Computed values

DFT-HSE06 gives RhGaS (Pmn2₁) a computed electronic band gap of 0.8 eV.
PBEsol+SOC predicts that YCo2Sn (Fm-3m) has a net spin moment of 0.3 Bohr magnetons per atom.